{"formula": "Ba4Nb2O9", "sg": "P321", "xc": "DFT-r2SCAN", "magnetic moment per atom [μB per atom]": 0.00}